Computed values

formula  space group  method  computed band gap [eV]
TlAt  Fm-3m  r2SCAN+rVV10  1.8